Within PBEsol, a (11-20)-oriented hexagonal YTlSSe surface (P63mc, No. 186) (film 4.0 angstroms in thickness) is found to have a theoretical Eg of 2.45 eV.
monoclinic K2CdSbH (P21/m, No. 11) was studied in LAK, where its theoretical Eg equals 1.24 eV.
Within HSE06, monoclinic CoTeI (P21/m, No. 11) is found to have a theoretical Eg of 1.02 eV.
tetragonal PuCu2Si2 (I4/mmm, No. 139) was studied in HSE12s (remark: not the ground state), where its theoretical Eg equals 0.00 eV.
a (100)-oriented orthorhombic Hf2Ga2Al surface (Fdd2, No. 43) (film 7.0 angstroms in thickness) was studied in HSE06, where its theoretical Eg equals 0.00 eV.
Within r2SCAN, monoclinic KNaZnO2 (C2/c, No. 15) is found to have a theoretical Eg of 2.39 eV.
Within TASK, Bi2STeI2 (Pm) is found to have a theoretical Eg of 2.22 eV.
a (001)-oriented monoclinic NiVO4 surface (C2/m, No. 12) (film 18.0 angstroms in thickness) was studied in PBEsol, where its theoretical Eg equals 0.00 eV.
The (110) surface of Na2Tl3Br5 (C2/m) (8.4 Å film) was studied in r2SCAN, where its theoretical Eg equals 3.49 eV.
monoclinic Ag2V2TiS6 (C2/m, No. 12) was studied in PBEsol+DMFT, where its theoretical Eg equals 0.00 eV.
Within HSE06, a (11-20)-oriented slab of CaPtAl2 (roughly 9 angstroms thick, using the ordered phase's crystallographic axes, outermost aluminum atoms replaced by magnesium) is found to have a theoretical Eg of 0.00 eV.
a (010)-oriented orthorhombic GaAl4PAs4 surface (Imm2, No. 44) (film 10.0 angstroms in thickness) was studied in HSEsol, where its theoretical Eg equals 1.49 eV.
Within r2SCAN, trigonal Ag5Cu4 (P-3m1, No. 164) is found to have a theoretical Eg of 0.00 eV.
Within HSE06, rhombohedral PbSnPo2 (R-3m, No. 166) is found to have a theoretical Eg of 0.25 eV.
Within HISS+SOC, Ba2NiPd3P8 (P-4m2) is found to have a theoretical Eg of 0.00 eV.
Within TASK, tetragonal MgCdZn2S4 (I-42m, No. 121) is found to have a theoretical Eg of 3.83 eV.
a (100)-oriented triclinic Pt4Cu5Ge surface (P-1, No. 2) (film 8.5 angstroms in thickness) was studied in PBEsol, where its theoretical Eg equals 0.00 eV.
Within PBEsol, rhombohedral Ca4As2BrI (R-3m, No. 166) (remark: doubtful: it relaxed to a cell whose proportions differ from the given one's by over 8%) is found to have a theoretical Eg of 1.33 eV.
Within HSE06, a (10-10)-oriented rhombohedral Cs3Rb2CuSb2 surface (R-3m, No. 166) (film 9.0 angstroms in thickness) (remark: doubtful: the gap is so narrow that the bands may be crossed or inverted) is found to have a theoretical Eg of 0.10 eV.
Within evGW0@r2SCAN, a (110)-oriented tetragonal In2PBi surface (I-42d, No. 122) (film 4.5 angstroms in thickness) is found to have a theoretical Eg of 2.72 eV.
tetragonal V5Ir4Pt (P4/mmm, No. 123) was studied in r2SCAN, where its theoretical Eg equals 0.00 eV.
a (100)-oriented tetragonal LaPdZnGe2 surface (I-4m2, No. 119) (film 4.2 angstroms in thickness) was studied in r2SCAN+SOC, where its theoretical Eg equals 0.00 eV.
Within HSEsol, a (110)-oriented orthorhombic Ca3PbH2 surface (Cmcm, No. 63) (film 20.8 angstroms in thickness) is found to have a theoretical Eg of 0.44 eV.
a (001)-oriented orthorhombic Nb2B3 surface (Cmcm, No. 63) (film 7.8 angstroms in thickness) was studied in HSE06, where its theoretical Eg equals 0.00 eV.
Within HSE06, a (010)-oriented monoclinic Ta3TiC3Si surface (Cm, No. 8) (film 7.6 angstroms in thickness) is found to have a theoretical Eg of 0.00 eV.
Within HISS, a free-standing 2D crystal of rhombohedral Ti2PSe2 (R-3m, No. 166) (layer count 3) is found to have a theoretical Eg of 0.00 eV.
Within rev-vdW-DF2, hexagonal Ag3CuIn3 (P63/mmc, No. 194) is found to have a theoretical Eg of 0.00 eV.
a (11-20)-oriented rhombohedral CsCrTe2 surface (R-3m, No. 166) (film 6.2 angstroms in thickness) was studied in r2SCAN+rVV10, where its theoretical Eg equals 0.00 eV.
monoclinic Pb2Sn2Te3Se (Cm, No. 8) was studied in HSE06, where its theoretical Eg equals 0.73 eV.
Within PBEsol, a (11-20)-oriented rhombohedral CaHgI2 surface (R-3m, No. 166) (film 11.0 angstroms in thickness) is found to have a theoretical Eg of 2.79 eV.
Within PBEsol, orthorhombic Ni2Co5Ru3 (Amm2, No. 38) is found to have a theoretical Eg of 0.00 eV.
Within HISS, La3Ni3Ge2 (Cmcm) is found to have a theoretical Eg of 0.00 eV.